LAK on r2SCAN geometries gives an O atom (bonded to 1 In, 1 Ga and 2 Zn; 2.92 Å from the defect) at an O vacancy (charge 0; the missing O was bonded to 1 In and 2 Ga; nearest metals Ga at 1.6 Å, In at 1.7 Å, Ga at 2.5 Å, Zn at 3.0 Å and Ga at 3.5 Å) in a-InGaZnO₄ (low density, 5.53 g/cc) (remark: such values missed their lab check; a learned potential made the glass) an oxygen-17 quadrupolar coupling C_Q of 2.43 MHz.